Computed values

## InGaZnO4 [P2/m], Al on Zn's site next to interstitial O, Ga and Zn ordered in rows, charge 0, spin 1/2, about C1 symmetry, nucleus: Ga with 5 O at 1.82 to 2.18 Å, 1.82 Å from the atom with the most spin
r²SCAN on HSE06 geometries results
remark: this charge is never the stable one; the isotropic part lacks core polarization; in a test radical the isotropic part was over 25% off the all-electron value
gallium-69 contact hyperfine constant: -69.4 MHz
dipolar hyperfine coupling T(⁶⁹Ga) (A∥ = A_iso + 2T): 1.31 MHz

## beta-Si3N4 [P63/m], Ti on Si's site, charge -1, spin 1/2, about Cs symmetry, nucleus: Si with 4 N at 1.73 to 1.74 Å, 4.58 Å from the atom with the most spin
PBEsol on HSE06 geometries results
remark: the isotropic part lacks core polarization
isotropic ²⁹Si hyperfine parameter A_iso: -19.6 MHz
b(²⁹Si) (A∥ = a + 2b): -0.93 MHz

## surface reaction Mo(CH3)Cl2_ads → Mo(CH3)Cl_ads + Cl_ads on single-crystal Mo(110)
rev-vdW-DF2 results
Mo-Cl separation at the saddle point for the dissociating bond: 2.89 Å
magnitude of the imaginary frequency at the transition state in the rigid-slab approximation: 33 cm-1
q_Bader(ads) at the TS: -1.16 e
ΔZPE‡ (forward): -0.01 eV

## amorphous SiO2 with 4.1 OH per nm², reaction Mo(CO)6 → Mo(CO)5* + CO at a full inhibitor layer of trimethoxy(propyl)silane (bound by Si(nPr)(OMe)3 + H* → SiC5H13O2* + CH4O; 2.8 per nm²), less one molecule per cell,, 1.45 nm² cell
r²SCAN+rVV10 results
remark: not checked against measurements; one patch of a glass that a learned potential made; the slab has a lower form
apparent activation energy relative to the separated reactants: 0.44 eV
barrier height measured from the adsorbed state: 1.18 eV
inhibitor-induced shift in transition-state energy (inhibited minus uninhibited surface, each at its best site): 0.07 eV
energy change of reaction from isolated reactants to adsorbed products: 0.13 eV
overall energy change of reaction from isolated reactants to isolated products: 0.14 eV

## amorphous Al2O3 with 7.2 OH per nm², surface Al atom (bonded to 4 O; 3.0 Å below the adsorbate-free surface's top heavy atom) beside reacted W(NtBu)2(NMe2)2 (turned into C12H31N4W (with H from the slab, on O)), coverage 0.45 per nm²
PBEsol ΔSCF on r²SCAN+rVV10 geometries results
remark: its lab check passed, but had no case like this; one small patch, and a learned potential made the glass; the surface is metastable, as it has a lower form; other products may be lower
Al 2p3/2 CLS relative to the substrate component: 0.19 eV

## gas-phase reaction WOBr → WO + Br
a collision-limit estimate on ωB97M(2)//PBE0-D3(BJ) with Lindemann falloff results
remark: not checked against measurements; spin-orbit coupling is treated only roughly; a ground state's spin is unsure
log10 of the upper limit to the rate constant in s⁻¹ at 300 °C in 100 Pa of N2: -24.7

## bare RuAl(110), surface Al atom (bonded to 6 Ru and Al, and to O of the adsorbate; 0.2 Å above the adsorbate-free surface's top heavy atom) beside reacted RuO4 (split into O2Ru (on Al and Ru) and 2 × O (on Al and Ru)), coverage 1.00 per nm²
RPBE ΔSCF on r²SCAN+rVV10 geometries results
remark: its lab check passed, but had no case like this; other products may be lower
Al 2p3/2 CLS relative to the substrate component: 0.47 eV

## an O vacancy in amorphous In-Ga-Zn oxide (In:Ga:Zn = 5:1:6), 162-atom sample no. 1, Fermi level at the conduction band minimum, against ½O2
r2SCAN results
remark: a learned potential made the glass; not checked against measurements; the highest saddle's energy is only estimated
E_f + Em (lowest formation energy, long-range migration barrier), q = +2: 2.36 eV

## zincblende InP [F-43m], boron-for-phosphorus substitution (BP), charge -2, no free-carrier scattering, 1e20 defects/cm³
PBEsol (partly with r²SCAN force constants) + T-matrix and Boltzmann transport results
remark: the same calculation in r2SCAN missed its lab check on dopants that give free carriers; the defect's scattering is probably a little low
lattice thermal conductivity at room temperature with defect scattering from force-constant changes only: 30.9 W/(m·K)

## cubic BN, chromium-for-boron substitution (CrB), in its lowest form at each charge
HSE06 results
remark: not checked against measurements
elastic dipole P at charge +1, Fermi level at the valence band maximum, with Pij = P δij (positive for expansion of the host): 23.4 eV

## unmodified copper (100), ordered monolayer of the phosphonic acid C8H19O3P (R-PO(OH)2 → RPO3* + H2, R = octyl), 3.94 molecules per nm², 1 per cell
rev-vdW-DF2 results
remark: this kind of calculation missed its lab check
monolayer height, measured from the uncoated surface's highest atom to the molecules' highest atom with H omitted: 10.2 Å

## reaction Ru(C6H6)(chd)* → Ru(chd)* + C6H6* on Ru(0001) precovered with 7.5 O per nm², 1.59 nm² cell, chd: 1,3-cyclohexadiene
RPBE//rev-vdW-DF2 results
remark: the clean surface's value is doubtful; DFT didn't follow the whole path; the saddle is mainly another motion than the bond's breaking
transition-state destabilization relative to the clean surface, both energies referenced to the gas (positive = less stable): 0.39 eV

## exit-channel complex of the protolysis WOF4(g) + HCl(g) → WOClF3(g) + HF(g), singlet
PW6B95-D3(BJ)//ωB97X-D3(BJ) results
remark: not checked against measurements
ΔH_298 with respect to the isolated reactants: -8.8 kJ/mol

## (10-10) surface of AlN with one NH2 group bound to each outermost aluminum atom and one hydrogen atom to each outermost nitrogen atom, Cl atom (no bond to the surface; accepting 5 H bonds from N) of reacted HCl (split into Cl (with no bond to the surface) and H (on N)), coverage 1.08 per nm²
HSE06 ΔSCF on r²SCAN+rVV10 geometries results
remark: its lab check passed, but had no case like this; other products may be lower
Cl 2p3/2 BE (vs. E_vac of the adsorbate-free surface, one-point calibration to experiment): 201.24 eV

## Ca-doped, O-deficient tetragonal Hf0.5Zr0.5O2 (P42/nmc) with Ca on 3.12% of cation sites and compensating vacancies on 1.56% of O sites, clamped to the polar phase's (111) plane at -2% biaxial strain, in its own lowest orientation, one quasi-random Zr16Hf15CaO63 cell
r2SCAN results
remark: not checked against measurements; the tetragonal cell is distorted, and is tetragonal only on average
short lattice constant of the pseudocubic cell: 5.095 Å
bpc (apc ≤ bpc ≤ cpc): 5.107 Å
max(apc, bpc, cpc): 5.154 Å

## SiGe (space group F-43m) doped with Tl to 1.5×10²¹ cm⁻³ (6.25% substitution of Ge), ordered alloy, periodic array of neutral dopants, at the undoped r2SCAN lattice, no spin-orbit coupling
LAK on r²SCAN geometries results
remark: not checked against measurements
hole–dopant scattering potential (rms matrix element × cell volume) for states 0.80 Å⁻¹ apart and 0.36 eV from the band edge: 160 eV Å³